DFT results

Crystal	System	Method	Remark	min. Zn-O bond distance [Å]	Maximum bond distance r_max(Zn–O) [Å]	d(Zn–N_ads) [Å]
clean amorphous InGaZnO4 surface	surface Zn atom (bonded to 3 O, and to N of the adsorbate; 1.7 Å below the adsorbate-free surface's top heavy atom) beside intact adsorbed N2O, coverage 0.86 per nm²	r2SCAN+rVV10	one small patch, and a learned potential made the glass	1.88	1.98	2.17